Calculated properties

Task: estimate the PBEsol at r2SCAN's lattice result for C on O's site next to Ge on Ga's site in β-Ga2O3 (C2/m) (charge -1, at a 4-fold site of O and a 4-fold site of Ga, Cs symmetry).
Answer: length of the defect's C-Ge bond 1.821 Å